Simulation summary

crystal & space group & system & method & remark & calculated lowest direct band-gap energy E_dir [eV] \\
\hline
OsRu3As8 & C2/m & on the lattice of OsRu3P8 & HSEsol & doubtful: the step to a band edge, which was taken from another method's bands, may not hold here & 1.762 \\